DFT results

amorphous MoO3 with 4.1 OH per nm² (a model of molybdenum's native oxide), carrying the product of O-H* + Mo(NtBu)2(NMe2)2 → O-Mo(NtBu)2(NMe2)* + HNMe2, reaction Mo(NtBu)2(NMe2)* + H2 → MoH(NtBu)2* + HNMe2, in-plane cell area 1.46 nm², pressure of the gas 10 Pa by transition-state theory on optB88-vdW//r²SCAN+rVV10 (remark: not checked against measurements; from a constrained structure, not a true saddle; one patch of a glass that a learned potential made; with estimated vibrations) => activation energy of the reaction from the adsorbed state, from the local Arrhenius slope at 250 °C 1.09 eV, log10 of the rate constant from the adsorbed state in s⁻¹ at 250 °C 1.5, log10 of the reaction probability at 250 °C -11.0
amorphous Si3N4 with 4.3 × 10¹⁴ F/cm² and 4.3 × 10¹⁴ NH/cm², bis(cyclopentadienyl)ruthenium adsorbed, surface cell area 1.16 nm² by ωB97M-V//r²SCAN+rVV10 (remark: not checked against measurements; one patch of a glass that a learned potential made; the slab has a lower form) => adsorption energy for molecular (undissociated) adsorption, negative if favourable -0.75 eV
non-crystalline SiO2 with 4.1 surface OH groups per square nanometer, reaction O-H* + Cu(dmap)2 → O-Cu(dmap)* + Hdmap (Cu(dmap)2 = bis(1-dimethylamino-2-propoxo)copper) at a full inhibitor layer of (dimethylamino)trimethylsilane (bound by SiMe3(NMe2) + H* → SiC3H9* + C2H7N; 2.8 per nm²), less one molecule per cell,, in-plane cell area 1.45 nm², pressure of the gas 10 Pa by transition-state theory on rev-vdW-DF2//r²SCAN+rVV10 (remark: not checked against measurements; an unconfirmed saddle; one patch of a glass that a learned potential made; the slab has a lower form; with estimated vibrations) => log10 of the net turnover frequency in s⁻¹ at 150 °C, neglecting competing reactions -4.9, log10 of the net turnover frequency in s⁻¹ at 250 °C, neglecting competing reactions -4.6, log10 of the net turnover frequency in s⁻¹ at 350 °C, neglecting competing reactions -4.3
wurtzite-type CoO(0001) surface with a bridging OH coverage of 5.7 nm⁻² (model of the native oxide of Co), reaction O-H* + MoO2Cl2 → O-MoO2Cl* + HCl at a full inhibitor layer of 3-hexyne (bound by hexyne + H* → C6H11*; 2.8 per nm²), surface cell area 1.40 nm² by optB88-vdW//r²SCAN+rVV10 (remark: not checked against measurements; a higher saddle may lie on the way; an unconfirmed saddle; this method nearly closes the oxide's gap) => transition-state level, with the zero of energy at the separated reactants 0.58 eV, activation barrier from the adsorbed state 1.23 eV, transition-state destabilization by the inhibitor (positive if raised), inhibited minus uninhibited surface at their respective best sites 2.01 eV
(111) face of TiN with a complete NH adlayer in the bulk-continuation nitrogen sites, reaction MoF6 → MoF5* + F*, surface cell area 0.93 nm² by RPBE//r²SCAN+rVV10 (remark: not checked against measurements) => ΔE, separated reactants → adsorbed products, annealed surface -0.75 eV
amorphous HfO2 with 6.7 OH per nm², reaction O-H* + SiH3(nBu) → O-SiH2(nBu)* + H2 (SiH3(nBu) = butylsilane), 1.19 nm² cell by r²SCAN+rVV10 (remark: not checked against measurements; one patch of a glass that a learned potential made) => ΔE, separated reactants → adsorbed products -1.41 eV, overall energy change of reaction from isolated reactants to isolated products -1.33 eV, E(separated products) − E(separated reactants), with the surface annealed -1.46 eV, desorption energy of the gaseous by-product 0.08 eV
clean Ru(0001), reaction CoCp2 → C10H9Co* + H* (by C-H scission; CoCp2 = bis(cyclopentadienyl)cobalt) at a full inhibitor layer of butanethiol (bound by BuSH → C4H9S* + ½ H2; 5.7 per nm²), less one molecule per cell,, in-plane cell area 1.57 nm², pressure of the gas 10 Pa by transition-state theory on optB88-vdW//r²SCAN+rVV10 (remark: not checked against measurements; assumes that the H is carried off; the inhibitors move aside, over an unknown barrier; with estimated vibrations) => log10 of the net turnover frequency in s⁻¹ at 150 °C, neglecting competing reactions -4.2, log10 of the net turnover frequency in s⁻¹ at 250 °C, neglecting competing reactions -3.6, log10 of the net turnover frequency in s⁻¹ at 350 °C, neglecting competing reactions -3.1
bare cobalt(0001) versus amorphous SiO2, OH coverage 4.1 nm⁻², initial uptake of bis(acetylacetonato)dicarbonylruthenium with no inhibitor, gas-phase precursor at a pressure of 10 Pa by transition-state theory on r²SCAN+rVV10 (no better than guessing on published processes) (remark: this method missed its lab check on sticking probabilities; first steps on ideal surfaces, not a film's selectivity; one patch of a glass that a learned potential made; the limits are for a further step that takes 1 s or no time; the slab has a lower form; this approach missed its lab check on selectivity; uptake on Co(0001) may be too high; uptake on SiO2 is rough) => lower limit of the common logarithm of the Co(0001)-to-SiO2 uptake-rate ratio at 150 °C 5.9, upper end of the range of log10(rate on Co(0001) / rate on SiO2) for uptake at 150 °C 11.0
Si0.5Ge0.5(100)-(2×1):H (1 H per dimer atom), reaction MoCl5 → MoCl5* (in which the surface's Si-Ge bond parts), surface cell area 1.22 nm² by rev-vdW-DF2//r²SCAN+rVV10 (remark: r2SCAN+rVV10 missed its lab check on barriers; a structure isn't fully relaxed; one random arrangement of the alloy; other bonds change too) => activation barrier from the adsorbed state 0.94 eV, transition-state level, with the zero of energy at the separated reactants 0.14 eV
clean W(110), reaction SiH2(NEt2)2 → SiH(NEt2)2* + H* (SiH2(NEt2)2 = bis(diethylamino)silane) at a full inhibitor layer of aniline (bound by aniline → C6H6N* + ½ H2; 2.7 per nm²), less one molecule per cell,, in-plane cell area 1.48 nm², pressure of the gas 10 Pa by transition-state theory on rev-vdW-DF2//r²SCAN+rVV10 (remark: not checked against measurements; an unconfirmed saddle; assumes that the H is carried off; with estimated vibrations) => log10 of the net turnover frequency in s⁻¹ at 150 °C, neglecting competing reactions 4.3, log10 of the net turnover frequency in s⁻¹ at 250 °C, neglecting competing reactions 4.2, log10 of the net turnover frequency in s⁻¹ at 350 °C, neglecting competing reactions 4.2
non-crystalline Al2O3 with 7.2 surface OH groups per square nanometer, reaction O-[C3H9Si]* + InCp → O-In* + [C3H9Si]C5H5 (InCp = (cyclopentadienyl)indium) at a full inhibitor layer of (dimethylamino)trimethylsilane (bound by SiMe3(NMe2) + H* → SiC3H9* + C2H7N; 2.7 per nm²), surface cell area 1.11 nm² by ωB97M-V//r²SCAN+rVV10 (remark: not checked against measurements; an unconfirmed saddle; one patch of a glass that a learned potential made; the slab has a lower form) => transition-state level, with the zero of energy at the separated reactants 1.78 eV, activation barrier from the adsorbed state 2.52 eV
clean Cu(111), reaction AlHMe2 → AlMe2* + H* (AlHMe2 = hydridodimethylaluminium) at a full inhibitor layer of butanethiol (bound by BuSH → C4H9S* + ½ H2; 6.1 per nm²), in-plane cell area 1.48 nm², pressure of the gas 10 Pa by transition-state theory on optB88-vdW//r²SCAN+rVV10 (remark: not checked against measurements; from a constrained structure, not a true saddle; the top may be a constrained point on the way into the layer; with estimated vibrations) => log10 of the rate constant from the adsorbed state in s⁻¹ at 250 °C -10.9